Simulation summary

Within DFT-PBE, Ni2CuAg3 in Amm2 (remark: doubtful) is found to have a DOS near E_F (about ±0.4 eV) of 0.759 states/eV per atom.
Ga1 In1 Se2 in P3m1 was studied in r2SCAN+D3(BJ), where its calculated E_g (direct) equals 0.772 eV.
The (1 0 0) surface of Co1 Fe4 in C2/m (5.7 Å thick film) was studied in DFT-PBEsol, where its net magnetic moment μ equals 2.55 μ_B/atom.
Within DFT (r2SCAN), Sb_Ge in Ge1 O4 Si1 in C2 (on 1 of 6 sublattice sites) is found to have a calculated widest band gap in the vicinity of the Fermi level of 2.078 eV and a calculated HOMO-LUMO energy gap ΔE_HL of 1.199 eV.
Within DFT (r2SCAN), zinc silicon phosphide in P3m1 is found to have a DOS near E_F (about ±0.4 eV) of 0.168 states/eV per atom.
The (112̄0) surface of As1 Ga1 In1 Sb1 in P3m1 (6.5 Å thick film) was studied in DFT-PBEsol, where its average nearest-neighbor distance ⟨d_NN⟩ equals 2.536 Å, its slab thickness d between the centres of the outermost atoms equals 4.832 Å and its shortest interatomic distance equals 2.412 Å.
Ir_Pt in Fe1 Ni4 Pd2 Pt1 in P4mm (on 1 of 4 sublattice sites) was studied in DFT (r2SCAN), where its substitution energy E_sub equals 0.64 eV.
The (11-20) surface of Ga2AlP2As in P3m1 (4.0 Å film) was studied in DFT-PBE, where its electron affinity (EA) equals 3.67 eV.